DFT results

Fe8Ga [R-3, no. 148], (3-2-12) surface plane by r²SCAN => surface energy γ 2.50 J/m²
MoTeSe [P-3m1, no. 164] by the study of doping limits (r²SCAN+rVV10, against HSE06's band edges) => n-type doping limit below the conduction band minimum -0.90 eV, p-type dopability limit above the valence band edge -1.14 eV
Yb3Fe5O12 [Ia-3d] by r²SCAN => mass per unit volume 7.15 g/cm^3, decomposition energy ΔE_d (compound minus competing phases) -10 meV per atom, cohesive energy per atom 5.56 eV atom⁻¹ [expt.: density = 7.06 g/cm³ (garnet, X-ray density)]
Ge2VO6 [C2/c], (110) surface by the study of adsorption in HSE06 (starting from r²SCAN's structures) => OH adsorption energy (HSE06) 0.21 eV
CuCrVS4 [Imma] by r²SCAN => shear modulus G 41 GPa, Young's modulus 109 GPa
Na2Mn(SO4)2 [C2/c, no. 15] by r²SCAN+U+rVV10 => magnetic moment per atom 0.00 Bohr magnetons per atom
Tb2MnIr3 [P63/mmc, no. 194] by r²SCAN => shear modulus G 61 GPa, Young's modulus 163 GPa
Na2In2SiS6 [Cc] by r²SCAN => formation enthalpy -1.03 eV atom⁻¹
Gd2HgS4 [I-42d, no. 122] by r²SCAN => mass per unit volume 6.00 g/cm^3, decomposition energy ΔE_d (compound minus competing phases) 61 meV per atom, cohesive energy per atom 4.59 eV atom⁻¹
MgCdZn2O4 [Pmn21, no. 31] by HSE06 => calculated bandgap 2.64 eV
Y16Bi15CoO48 [P1] by r²SCAN => mass per unit volume 6.98 g/cm^3, cohesive energy per atom 5.53 eV atom⁻¹
IrGe32Si31 [P-43m, no. 215], (221) surface plane by r²SCAN => surface energy γ 1.44 J/m²
CaSn3 [Pm-3m] by r²SCAN => formation enthalpy -0.36 eV atom⁻¹ [expt.: formation enthalpy = -0.466 eV/atom (298 K)]
La2Be2O5 [C2/c] by r²SCAN => calculated bandgap 4.44 eV
Ir3Al4 [Pnma, no. 62], (011) surface plane by r²SCAN => work function Φ 4.32 eV
raspite (PbWO4) [P21/c], neutral W vacancy by r²SCAN => vacancy-induced change in total magnetic moment 0.00 μB